Calculated properties

| Compound | Space group | Functional | Result |
|---|---|---|---|
| Hg2Zn2S3Te | Pmmm, #47 | HSE06 | D(E) averaged from about 0.2 eV below to about 0.2 eV above E_F 0.162 states/eV per atom |
| NiTe2O6F2 | P-3, #147 | HSE06 | magnetization M 0.18 μ_B/atom |